Simulation summary

With v2-sregTM, we obtain for In5AlP4As2 (P3m1) a direction-averaged hole mass m_h (harmonic mean) of 0.170 m_0.
With DFT (LDA), we obtain for Na5BrI4 (I4/mmm) a direction-averaged hole mass m_h (harmonic mean) of 0.906 m_0.
With DFT (LDA), we obtain for Sr2Br3Cl (P-4m2, #115) a direction-averaged hole mass m_h (harmonic mean) of 0.811 m_0, a Voigt–Reuss–Hill shear modulus of 12.43 GPa, an E_VRH of 33.66 GPa, a highest Γ-point phonon frequency of the simulation cell of 158.7 1/cm, an excess enthalpy over a mechanical mixture of Fm-3m SrCl2 and Fm-3m SrBr2 of 11.74 meV/atom and a Poisson's ratio (Hill) of 0.354.
Calculations on CsTlGeCl5Br (Imm2, #44) with MVS yield a direction-averaged hole mass m_h (harmonic mean) of 1.400 m_0.
With DFT-PBEsol, we obtain for Mg2Zn5Te7 (R3m, #160) a direction-averaged hole mass m_h (harmonic mean) of 0.269 m_0, a Voigt–Reuss–Hill shear modulus of 18.36 GPa, an E_VRH of 48.50 GPa, a single-crystal elastic constant C11 of 72.38 GPa and a single-crystal elastic constant C12 of 33.39 GPa.
Calculations on ZrRhBi (F-43m) with optB88-vdW yield a direction-averaged hole mass m_h (harmonic mean) of 0.348 m_0, a Voigt–Reuss–Hill shear modulus of 50.05 GPa, an E_VRH of 132.5 GPa, a single-crystal elastic constant C11 of 194.7 GPa and a single-crystal elastic constant C12 of 90.13 GPa.
Calculations on Hg2MoWO8 (C2) with TASK yield a direction-averaged hole mass m_h (harmonic mean) of 2.454 m_0.
Calculations on BaSrSn2Te4 (P2/m) with DFT-PBEsol yield a direction-averaged hole mass m_h (harmonic mean) of 0.285 m_0, a Voigt–Reuss–Hill shear modulus of 21.25 GPa, an E_VRH of 53.95 GPa, a Poisson's ratio (Hill) of 0.269 and a longitudinal sound velocity v_l (polycrystalline) of 3.431 km/s.
Calculations on CaZn3Te4 (Pm) with r2SCAN+D3(BJ)-ATM (remark: doubtful) yield a direction-averaged hole mass m_h (harmonic mean) of 0.408 m_0.
Calculations on CaPb2Te3 (Immm, #71) with HLE17 yield a direction-averaged hole mass m_h (harmonic mean) of 0.226 m_0.
Calculations on NaKTl2Br4 (Cmmm, #65) with DFT (r2SCAN) (remark: doubtful) yield a direction-averaged hole mass m_h (harmonic mean) of 0.376 m_0.
With TASK, we obtain for LaAlSeS (Pm, #6) a direction-averaged hole mass m_h (harmonic mean) of 0.342 m_0.